Computed values

Formula	Symmetry	System	Functional	Remark	Result
Ba3ZrTi2O9	Cmmm	-	PW91	doubtful	hole effective mass (harmonic mean over directions) 1.317 m₀
BaSrMn2O6	P-6m2	-1.2% uniaxial strain along [1-100]	r2SCAN	not the ground state; doubtful	hole effective mass (harmonic mean over directions) 3.137 m₀
SnMgO2	P4mm	-	r2SCAN+rVV10	doubtful	hole effective mass (harmonic mean over directions) 1.594 m₀
CsRbGe2Br6	Pm, No. 6	-	r2SCAN+D3(BJ)	-	hole effective mass (harmonic mean over directions) 2.985 m₀
ordered Mo0.5W0.5O3	P4/mmm, No. 123	-	PBE	doubtful: the gap is so narrow that the bands may be inverted	hole effective mass (harmonic mean over directions) 1.882 m₀
ZnSnO2	P4mm	-	rev-vdW-DF2	doubtful	hole effective mass (harmonic mean over directions) 1.013 m₀
FeOCl-type ZrNCl	-	-	vdW-DF2	-	hole effective mass (harmonic mean over directions) 0.740 m₀
TaVO5	P21/m, No. 11	under +6.75% shear between [100] and [010]	PBEsol	doubtful	hole effective mass (harmonic mean over directions) 2.501 m₀
CdMg3S3Te	P3m1	+2% biaxial strain in the (0001) plane, other dimensions held	GLLB-SC	-	hole effective mass (harmonic mean over directions) 0.549 m₀
B3N2P	Cm, No. 8	+2.4% axial strain in the [010] direction	PBEsol	-	hole effective mass (harmonic mean over directions) 0.553 m₀; energy relative to the unstrained structure 7.550 meV per atom; uniaxial stress σ (positive in tension) 13.06 GPa
ordered Mg0.5Zn0.5Te	P-4m2, No. 115	(110) in-plane biaxial strain of +1.6%	PBE	-	hole effective mass (harmonic mean over directions) 0.279 m₀; energy relative to the unstrained structure 2.150 meV per atom; average in-plane normal stress (+ tensile, − compressive) 0.696 GPa
GeSi3O8	Immm	+4.5% shear strain between [010] and [001]	AM05	-	hole effective mass (harmonic mean over directions) 1.380 m₀
Sc2TaNbO8	P2, No. 3	-	revTPSS	doubtful	hole effective mass (harmonic mean over directions) 2.557 m₀
InBN2	P-4m2, No. 115	-	SCAN	-	hole effective mass (harmonic mean over directions) 0.340 m₀
Ag6AsPS6	R3, No. 146	uniaxial strain ∥ [0001]: +2.4%, transverse dimensions constant	PBEsol	-	hole effective mass (harmonic mean over directions) 0.544 m₀; energy relative to the unstrained structure 0.905 meV per atom; uniaxial stress σ (positive in tension) 0.663 GPa
K2Ca2AsBi	P4mm, No. 99	-	LAK	doubtful	hole effective mass (harmonic mean over directions) 1.536 m₀
W2SeTe3	P-6m2	P3m1 order with 0% unlike pairs	r2SCAN	doubtful: the gap is so narrow that the bands may be inverted	hole effective mass (harmonic mean over directions) 0.605 m₀
Ca2Bi2Se5	P-3m1, No. 164	with the lattice vectors of Pb2Bi2Se5	LDA	-	hole effective mass (harmonic mean over directions) 0.386 m₀
ScAlNb2O8	C222	+2.4% biaxial strain in the (010) plane	r2SCAN	doubtful	hole effective mass (harmonic mean over directions) 2.887 m₀
B4N3P	Cm, No. 8	(001) in-plane biaxial strain of -0.75%	PBEsol	-	hole effective mass (harmonic mean over directions) 0.330 m₀; energy relative to the unstrained structure 1.799 meV per atom; average in-plane normal stress (+ tensile, − compressive) -5.196 GPa
YAl3O6	R3, No. 146	+2.4% axial strain in the [0001] direction	r2SCAN	doubtful	hole effective mass (harmonic mean over directions) 2.123 m₀
Mg2ZnHgSTe3	Pmm2	-1% biaxial strain in the (001) plane	PBEsol	-	hole effective mass (harmonic mean over directions) 0.482 m₀; energy relative to the unstrained structure 0.848 meV per atom; average in-plane normal stress (+ tensile, − compressive) -0.456 GPa
ordered NaCl0.8I0.2	P4/mmm, No. 123	-	WC	doubtful	hole effective mass (harmonic mean over directions) 0.571 m₀
Na2BaMgPNO8	P3, No. 143	+2.4% axial strain in the [11-20] direction	rev-vdW-DF2	doubtful	hole effective mass (harmonic mean over directions) 3.402 m₀
antifluorite Li2Te	Fm-3m, No. 225	at p = 1 GPa	r2SCAN	-	hole effective mass (harmonic mean over directions) 0.486 m₀
NaAlTe2	I4/mcm	-1% biaxial strain in the (001) plane	PBEsol	doubtful	hole effective mass (harmonic mean over directions) 0.462 m₀
SrZnO2	P4/mmm	-	r2SCAN	doubtful	hole effective mass (harmonic mean over directions) 1.090 m₀
Y2AlInN4	I-4m2, No. 119	-	PBE	-	hole effective mass (harmonic mean over directions) 0.847 m₀
Al3Se2S	-	atomically thin sheet	PBEsol	doubtful	hole effective mass (harmonic mean over directions) 2.668 m₀
PCl5	P21/c	-	optB88-vdW	-	hole effective mass (harmonic mean over directions) 3.369 m₀
Pb2GaNbO6	P4/mmm, No. 123	(100) in-plane biaxial strain of +1%	PBE	-	hole effective mass (harmonic mean over directions) 0.490 m₀
h-BN	P63/mmc	-0.8% uniaxial strain along [11-20]	SCAN	doubtful	hole effective mass (harmonic mean over directions) 0.953 m₀